Simulation summary

| Compound | Symmetry | Method | Electronic dielectric constant | Index of refraction (n) | Birefringence magnitude | Reflectance R (hν < Eg) | Clamped-ion polarisability [Å³ per formula unit] | Maximum polar-mode LO frequency ωLO [1/cm] |
|---|---|---|---|---|---|---|---|---|
| Ca2FeO3Br | P4/nmm | r2SCAN+U+rVV10 and HSE06 | 4.01 | 2.00 | 0.077 | 0.111 | 12.9 | 759 |